* interfacial Ti in the Rh(111)/Ta-TaN(0001) coincidence interface (Ta-terminated TaN, WC structure type), interfacial solute density of one atom per 1.00 nm², 16:13 surface cells in coincidence at 13.9°, TaN side strained by 1.5% and 1.5%: DFT (r2SCAN) (remark: not checked against measurements; an idealized interface, with no sites tried inside the TaN; the host has moments that may be an artifact; the conductor would break within itself first) ΔE_seg (free surface) for a solute moving from a bulk Rh substitutional site onto the TaN fracture surface, negative if bound 2.18 eV
* m-HfO2, Co-on-Hf substitution, charge +1, spin 1, about C1 symmetry, nucleus: O with 1 Co at 1.89 Å and 3 Hf at 2.18 to 2.30 Å, 1.89 Å from the atom with the most spin: r2SCAN on HSE06 geometries (remark: a lower, rearranged state exists; the ground state is unsure; in a test radical the isotropic part was over 25% off the all-electron value) ¹⁷O isotropic hyperfine coupling constant 2.30 MHz, anisotropic ¹⁷O hyperfine coupling constant b (A∥ = a + 2b) 4.01 MHz
* intermediate in the aqueous cleavage of the Si-C bond of Si(OH)3-CH3 (a cluster model of a low-k organosilicate) by acid hydrolysis with H3O⁺, 3 further explicit waters, etchant at 1 mol/L, dissociative path; at this point: with the bond broken and nothing in its place: B3LYP-D4/C-PCM distance between the central Si and the leaving C 3.040 Å
* bare Co(0001) surface, surface Co atom (bonded to 9 Co, and to Cl and Mo of the adsorbate; 0.1 Å above the adsorbate-free surface's top heavy atom) beside reacted MoO2Cl2 (split into ClMoO2 (on Co) and Cl (on Co)), adsorption density 1.19 nm⁻²: RPBE ΔSCF on r2SCAN+rVV10 geometries (remark: its lab check passed, but had no case like this; other products may be lower; about the mean of a spin-split line) Co 2p3/2 chemical shift referenced to the substrate's own Co 2p3/2 line -0.18 eV
* amorphous InGaZnO_x (In/Ga/Zn molar ratio 2/1/3), O atom (bonded to 2 In, 1 Ga and 1 Zn; 3.06 Å from the defect) at an O vacancy (charge +2; the missing O was bonded to 1 In, 1 Ga and 2 Zn; nearest metals Zn at 2.1 Å, Zn at 2.2 Å, In at 2.4 Å, Ga at 2.5 Å and In at 3.0 Å): DFT (r2SCAN) (remark: such values missed their lab check; a learned potential made the glass) oxygen-17 quadrupolar coupling C_Q 3.22 MHz, quadrupolar asymmetry parameter η_Q 0.38
* adlayer of TaCp on Si-terminated TaSi2(10-12), A = 2.04 nm²: RPBE//rev-vdW-DF2 (remark: not checked against measurements; the surface itself rearranges) ΔE_f per adsorbate at 2.0 nm^-2 vs. Ta(s), CH4(g), H2(g), mean 5.05 eV, ΔE_f per adsorbate at 2.5 nm^-2 vs. Ta(s), CH4(g), H2(g), mean 5.16 eV, ΔE_f per adsorbate at 2.9 nm^-2 vs. Ta(s), CH4(g), H2(g), mean 5.44 eV, ΔE_f per adsorbate at 3.4 nm^-2 vs. Ta(s), CH4(g), H2(g), mean 5.71 eV
* ZnF2(110), reaction Zn* + F* + Zn(C2H5)2(g) → Zn(C2H5)* + ZnF(C2H5)(g) at a top Zn atom (originally bonded to 5 F), 1.65 nm² cell: HSE06-D3(BJ)//r2SCAN+rVV10 (remark: not checked against measurements; a state may be metastable) ΔE_uptake of the ligand 0.87 eV
* the gas-phase dissociation ReOF5 → ReOF4 + F: r2SCAN-D4//ωB97X-D3(BJ) (remark: not checked against measurements) bond dissociation energy at 0 K 3.23 eV
* amorphous In-Ga-Zn oxide (In:Ga:Zn = 1:1:2), O atom (bonded to 1 In, 1 Ga and 2 Zn; 3.32 Å from the defect) at interstitial H (charge +1; as a hydroxyl; nearest metals Zn at 2.5 Å, Zn at 2.6 Å, In at 2.7 Å, In at 2.8 Å and Ga at 2.9 Å): DFT (r2SCAN) (remark: such values missed their lab check; a learned potential made the glass; includes a lasting rearrangement of the glass) oxygen-17 quadrupolar coupling C_Q -2.96 MHz, quadrupolar asymmetry parameter η_Q 0.37
* clean RuAl(110) slab, surface Ru atom (bonded to H, 6 Al and 4 Ru, and to Si of the adsorbate; 0.1 Å above the adsorbate-free surface's top heavy atom; one of 2 alike) beside reacted trisilylamine (split into H4NSi3 (on Al and Ru) and 5 × H (on Ru)), adsorption density 1.00 nm⁻²: PBEsol ΔSCF on r2SCAN+rVV10 geometries (remark: its lab check passed, but had no case like this; its calibration, in a metal, may not carry over; other products may be lower) E_B(Ru 3d5/2) (E_F = 0, calibrated to one experimental line) 278.88 eV
* tetragonal Ca5Au3 [I4/mcm], structure optimized with r2SCAN: LAK + Boltzmann transport with a constant mean free path (remark: not checked against measurements) three-axis-averaged transverse orbital Δρ/ρ(0) at Bℓ = 100 T nm (ℓ the mean free path) 6.7 %, three-axis-averaged transverse orbital Δρ/ρ(0) at Bℓ = 1000 T nm (ℓ the mean free path) 110 %, orbital LMR at B × MFP = 100 T nm (mean of three axes) 3.7 %, orbital LMR at B × MFP = 1000 T nm (mean of three axes) 44 %
* regular network Al-O bond near the interface of a-In3GaZn2O8 with an a-Al2O3 overlayer, 2.8 Å into the amorphous Al2O3 from interface 2, total charge 0, reaction: among the atoms of Al-O + HF, a step that breaks O-Al, Al-O, Al-O and O-H and forms Al-O, Al-O and O-H: HISS + transition-state theory with a kT/h prefactor (remark: one path at one site in one model; a more direct path may be much lower; more than one step, with one saddle converged; not checked against measurements) log10 k_f (k_f in s⁻¹, ZPE-corrected) at 125 °C 7.3, log10 k_f (k_f in s⁻¹, ZPE-corrected) at 400 °C 9.8, log10 k_−1 (k_−1 in s⁻¹, reverse step, ZPE-corrected) at 125 °C -0.3, log10 k_−1 (k_−1 in s⁻¹, reverse step, ZPE-corrected) at 400 °C 5.3
* diamond cubic Si [Fd-3m], N on Si's site next to Sb on Si's site, charge 0, atom: Si with 1 N at 1.83 Å and 3 Si at 2.34 to 2.44 Å, 1.8 Å from the defect: PBEsol ΔSCF on r2SCAN geometries (remark: such values missed their lab check; one k-point can split like atoms by about 0.3 eV; the frozen core may make Si's shifts 10 to 20% too large) Si 2p binding energy shift with respect to the pristine bulk 0.84 eV
* a (001) superlattice of anatase TiO2 and SnO2, 2 and 2 cation planes in turn, stress-free, space group Pmma: DFT (PBEsol) (remark: not checked against measurements) frequency of the lowest optical mode at Γ in the 24-atom cell without LO-TO splitting 36 cm-1, highest optical phonon frequency at q = 0 (24-atom cell, no non-analytical correction) 784 cm-1
* reaction HF + GaCl2(NH2)(H2O) → NH3 + GaFCl2(H2O) in aqueous solution, pure water as a continuum only, non-dissociated solutes at 1 mol/L: LC-ωPBE-D3(BJ)/SMD//B3LYP-D4 (remark: checked against only a few measurements; the continuum hydrates HF too weakly) ΔG at 25 °C 20.6 kJ/mol
* trifluoroacetylacetone (enol) adsorbed on bare CoSi2(111), ending in a Si-Co-Si trilayer, coverage 0.91 × 10¹⁴ cm⁻², molecular state: r2SCAN+rVV10 (remark: distant slab atoms move, so it may depend on the cell's size) total Bader charge summed over the adsorbate atoms, net of nuclear charge -1.42 e, ΔΦ -0.73 eV
* gaseous MgCl(OEt), name: chloro(ethoxo)magnesium: PBE0-D3(BJ)//ωB97X-D3(BJ) (remark: not checked against measurements) ionisation energy (vertical) 9.56 eV, adiabatic ionization potential 9.08 eV, electron affinity at the fixed neutral geometry 0.29 eV, adiabatic electron affinity EA_ad 0.84 eV, vertical photodetachment energy of the anion 1.72 eV
* the reaction SiF2I2* → SiFI2* + F* on Ni-terminated δ-Ni2Si(100) (axes b < a < c): rev-vdW-DF2 (remark: not checked against measurements) reaction energy relative to isolated adsorbed species, without coadsorbate interactions -0.71 eV
* the aqueous cleavage of the Si-O bond of Si(OH)-O at a corner of the prism Si6O9, on the edge between its two triangles, whose other corners bear H (a cluster model of SiO2) by H3PO4, 3 further explicit waters, etchant at 1 mol/L, associative path: ωB97M-V/SMD//B3LYP-D4 (remark: this method missed its lab check) electronic part (gas phase) of the Gibbs activation barrier at 25 °C -46.1 kJ/mol, continuum solvation contribution to the Gibbs energy of activation at 25 °C 69.3 kJ/mol, zero-point component ΔE_ZPE of the Gibbs activation energy at 25 °C 1.7 kJ/mol, thermal enthalpy contribution to ΔG‡ at 25 °C -2.5 kJ/mol, entropy correction (-TΔS) to the Gibbs activation energy at 25 °C 64.5 kJ/mol
* gaseous tetrakis(tert-butoxo)titanium (Ti(OtBu)4), Ti atom (bonded to 4 O), molecule in isolation: r2SCAN ΔSCF on r2SCAN+rVV10 geometries (remark: its calibration, in a metal, may not carry over; less sure for a transition metal in a compound) Ti 2p3/2 core ionization energy (vacuum-level reference, calibrated using one measured peak) 462.15 eV
* amorphous ternary oxide containing indium and gallium in a mole ratio of 1 to 2, In atom (bonded to 5 O; 3.64 Å from the defect) at an O vacancy holding one H (charge +1; as H on metal; the missing O was bonded to 4 In; nearest metals In at 2.1 Å, In at 2.2 Å, In at 2.3 Å, Ga at 3.3 Å and In at 3.6 Å): LAK on r2SCAN geometries (remark: such values missed their lab check, which had only other elements; a learned potential made the glass) ¹¹⁵In nuclear quadrupole coupling constant (C_Q) 114 MHz
* monoclinic HfO2, space group P21/c, doped with boron (12.5% of cation sites) and containing 3.12% compensating oxygen vacancies, stress-free, Hf28B4O62 SQS supercell, one configuration: hybrid DFT (HSE06) (remark: not checked against measurements) computed band-gap energy (counting any defect levels) 5.7 eV
* zinc-blende GaP [F-43m], H on P's site, neutral, H relaxed off the site, like an interstitial beside a vacancy: PBEsol (partly with r2SCAN force constants) + T-matrix and Boltzmann transport (remark: the same calculation in r2SCAN missed its lab check) lattice thermal conductivity κ_L (300 K, 1e17 defects/cm³) 96.2 W m-1 K-1, κ_L at 300 K with 1 × 10¹⁸ defects/cm³ 90.2 W m-1 K-1, κ_ph (T = 300 K, n_def = 1 × 10¹⁹ cm⁻³) 64.8 W m-1 K-1, lattice thermal conductivity κ_L (300 K, 1e20 defects/cm³) 30.3 W m-1 K-1, lattice thermal conductivity at 300 K for a defect concentration of 1 × 10²¹ cm⁻³ 12.1 W m-1 K-1
* one Re atom on free-standing pristine monolayer 1T-ZrS2: rev-vdW-DF2 on r2SCAN+rVV10 geometries (remark: not checked against measurements) out-of-plane migration barrier through the layer from the landing site 1.57 eV